First-principles data

[LAK] Sc₄Pd₃AuAg₄ [Imm2, No. 44]: N(E) within ~0.4 eV of EF = 0.472 states/eV per atom
[r2SCAN] KNa2ZnH5 [Immm], -1.5% biaxial strain in the (001) plane, other dimensions held: softest optical mode frequency at q = 0 (negative if unstable) = 86.32 cm⁻¹, average high-frequency dielectric constant = 3.836, direction-averaged n(0) = 1.959